Mn₂CoGe(010) surface (#44), slab: large | r2SCAN meta-GGA | adsorption energy of C by r2SCAN 1.80 eV
TaNb₄Ni₄P₄ (#87) | r2SCAN meta-GGA (remark: +1.61 eV and +3.01 eV on other faces) | adsorption energy of C by r2SCAN 1.59 eV
Mn₂CoGa(112) surface (#44), slab: large | r2SCAN meta-GGA | adsorption energy of C by r2SCAN 2.34 eV | adsorption energy of O by r2SCAN -1.06 eV | adsorption energy of C less that of O by r2SCAN 3.393 eV
Pr₂Ni₂In(001) surface (#127), slab: large | r2SCAN meta-GGA | adsorption energy of C by r2SCAN 2.24 eV | adsorption energy of O by r2SCAN -2.54 eV | adsorption energy of C less that of O by r2SCAN 4.78 eV
B2 CoAl(110) surface (#221), slab: large | r2SCAN meta-GGA | adsorption energy of C by r2SCAN 2.00 eV | adsorption energy of O by r2SCAN -0.87 eV | adsorption energy of C less that of O by r2SCAN 2.866 eV
arsenopyrite-type RhSb₂(010) surface, slab: large | r2SCAN meta-GGA | adsorption energy of C by r2SCAN 3.81 eV | adsorption energy of O by r2SCAN 0.80 eV | adsorption energy of C less that of O by r2SCAN 3.01 eV
YRh₅ (#191) | r2SCAN meta-GGA | adsorption energy of C by r2SCAN 1.05 eV | adsorption energy of C less that of O by r2SCAN 2.29 eV
L21 Co₂HfAl(110) surface | r2SCAN meta-GGA | adsorption energy of C by r2SCAN 1.086 eV | adsorption energy of CH3 by r2SCAN 0.23 eV | adsorption energy of C less that of CH3 by r2SCAN 0.85 eV